First-principles data

With DD-RSH-CAM, we obtain for the point defect Pd_{Ga} in corundum-type gallium(III) oxide (remark: this charge state isn't settled) a r_min(Pd–O), charge state q = +3 of 1.91 Å, a Pd off-site displacement, q = +3 of 0.26 Å, a r_min(Pd–O), charge state q = +2 of 1.93 Å, a Pd off-site displacement, q = +2 of 0.20 Å, a r_min(Pd–O), charge state q = +1 of 1.98 Å and a Pd off-site displacement, q = +1 of 0.15 Å.
Calculations on the point defect Pd_{i} in rutile tin dioxide with HSE06 yield a r_min(Pd–O), charge state q = +4 of 1.93 Å, a r_min(Pd–O), charge state q = +3 of 1.93 Å, a r_min(Pd–O), charge state q = +2 of 1.94 Å and a r_min(Pd–O), charge state q = +1 of 2.04 Å.
Calculations on the point defect Pd_{i} in alpha-aluminum oxide [R-3c] with DD-RSH-CAM yield a r_min(Pd–O), charge state q = +2 of 2.07 Å, a r_min(Pd–O), charge state q = +1 of 2.07 Å, a r_min(Pd–O), charge state q = 0 of 2.04 Å and a r_min(Pd–Al), charge state q = -2 of 2.18 Å.
Calculations on the point defect Pd_{Si} in α-quartz silica [P3_221] with DD-RSH-CAM yield a r_min(Pd–O), charge state q = +1 of 1.84 Å, a Pd off-site displacement, q = +1 of 0.23 Å, a r_min(Pd–O), charge state q = 0 of 1.83 Å, a Pd off-site displacement, q = 0 of 0.20 Å, a r_min(Pd–O), charge state q = -1 of 1.88 Å and a Pd off-site displacement, q = -1 of 0.54 Å.